First-principles data

Formula	Case	Theory	Length of the new W-N bond in the product [Å]	Length of the new H-O bond in the product [Å]
α-cristobalite SiO2(101) with 4.9 single Si-OH groups per nm²	reaction O-WF5* + N2H4 → O-WF4(NHNH2)* + HF (co-reactant's ligand exchange; following O-H* + WF6 → O-WF5* + HF; the grafted W is bonded to one O of the surface), 1.63 nm² supercell	r2SCAN+rVV10	2.06	0.97